DFT results

Compound & Symmetry & Case & Method & Remark & Result & experiment \\
\hline
CaLaFeO4 & P4/nmm & - & r2SCAN+U & - & cell volume per atom 13 Å³ per atom & - \\
monoclinic Ba$_{3}$N$_{10}$ & C2/m & - & r2SCAN meta-GGA & - & theoretical density 3.97 g/cm³; cohesion energy 4.61 eV per atom; DOS at the Fermi level 0.412 per eV per atom & - \\
Sc2Ga3N5 & Pm & - & r2SCAN meta-GGA & - & cell volume per atom 12 Å³ per atom & - \\
tetragonal Gd$_{2}$IrO$_{5}$ & P4$_{2}$/m & - & r2SCAN meta-GGA & the magnetic order is undecided & net spin moment 0.1 μB/atom & - \\
InV2O6 & P21/m & - & r2SCAN meta-GGA & - & calculated band gap 0.1 eV & - \\
rhombohedral F$_{3}$Mn & R$\bar{3}$ & (11$\bar{2}$0) surface & r2SCAN+U & perhaps lowered by a distortion & specific surface energy 0.6 J m-2 & - \\
Mn$_2$Fe$_6$H & Fm$\bar{3}$m & - & r2SCAN meta-GGA & - & theoretical density 7.69 g/cm³; energy above the lowest-energy combination of other phases 105 meV/atom; cohesion energy 4.00 eV per atom; DOS at the Fermi level 0.42 per eV per atom & - \\
spinel Co$_{2}$CuS$_{4}$ & - & double counting: fixed, kelvin: 600 & PBEsol+DMFT at 600 K with a fixed double counting & - & percentage of magnetic-ion-derived states at the poorer edge of the DMFT gap E$_{g}$, reported as 0 if E$_{g}$ is zero or set by a wide band 0.00 % & - \\
orthorhombic HfMg$_{4}$N$_{4}$ & Pnnm & - & PET-MAD, harmonic, on a structure that the potential relaxed and DFT didn't & - & lowest zone-center optical phonon frequency (MLIP, imaginary shown as negative) 66 1/cm; MLIP highest zone-center phonon frequency without the non-analytical correction 732 1/cm; lowest phonon frequency at cell-doubling wavevectors from a machine-learning potential (negative if imaginary) 52 1/cm; largest imaginary phonon frequency from a machine-learning potential (given as negative, 0 if none) 0 1/cm; MLIP maximum phonon frequency 770 1/cm; mean phonon frequency ⟨ω⟩ (MLIP) 381 1/cm & - \\
monoclinic C$_{2}$Sr & C2/m & - & r2SCAN meta-GGA & - & theoretical density 3.61 g/cm³; energy above the lowest-energy combination of other phases 68 meV/atom; cohesion energy 5.76 eV per atom & C2Sr (I4/mmm): density 3.19 g/cm³ (pycnometry) \\
LuY5Cu6Ge6 & R3 & no spin & r2SCAN+rVV10 & - & bulk modulus B 91 GPa & - \\
LiNbRu2 & Fm-3m & (210) surface & r2SCAN meta-GGA & - & work function Φ 3.9 eV & - \\
rhombohedral SbSeZn & R3m & - & r2SCAN+D4 & - & cell volume per atom 26 Å³ per atom & - \\
orthorhombic Ag$_{2}$LiO$_{4}$V & C222$_{1}$ & - & r2SCAN meta-GGA & - & theoretical density 5.17 g/cm³; energy above the lowest-energy combination of other phases 28 meV/atom; cohesion energy 4.58 eV per atom & - \\
monoclinic Mg$_{3}$O$_{8}$Ti$_{3}$ & C2/m & - & r2SCAN+U & - & site magnetic moment (max.) 0.67 μB; magnetization 0.00 T; energetic preference for ferromagnetism over the lowest-lying alternative ordering -22 meV per magnetic atom & - \\
orthorhombic GeMo$_{2}$O$_{7}$ & Pnma & - & r2SCAN+rVV10 & - & calculated band gap 0.0 eV & - \\
tetragonal Ac$_{4}$Mn$_{3}$NiO$_{12}$ & P4/mnc & - & r2SCAN+U & - & net spin moment 0.7 μB/atom & - \\
tetragonal Ba$_{3}$NiTe$_{4}$ & P4/nmm & - & r2SCAN meta-GGA & - & E$_{f}$ -1.6 eV per atom & - \\
O$_{4}$SiZn$_{2}$ phase III & - & - & r2SCAN meta-GGA & - & theoretical density 4.27 g/cm³; energy above the lowest-energy combination of other phases 14 meV/atom; cohesion energy 4.96 eV per atom & O4SiZn2 (willemite, R-3): density 4 g/cm³ \\
cubic CuMnSn & F$\bar{4}$3m & - & r2SCAN meta-GGA & - & cell volume per atom 18 Å³ per atom & - \\
monoclinic Li$_{2}$Se$_{8}$Ti$_{5}$ & C2/m & - & r2SCAN meta-GGA & - & E$_{f}$ -1.4 eV per atom & - \\
rhombohedral Fe$_{3}$O$_{4}$ & R$\bar{3}$ & - & HSE06 hybrid DFT & - & calculated band gap 2.4 eV & - \\
orthorhombic CsS$_{2}$SeTa & Cmc2$_{1}$ & - & r2SCAN+rVV10 & - & E$_{f}$ -1.3 eV per atom & - \\
orthorhombic Ba$_{3}$O$_{5}$Ru & Immm & - & r2SCAN meta-GGA & - & site magnetic moment (max.) 1.11 μB; magnetization 0.00 T; spin polarization ratio at the Fermi energy (absolute value) 0.00 %; energetic preference for ferromagnetism over the lowest-lying alternative ordering -7 meV per magnetic atom & - \\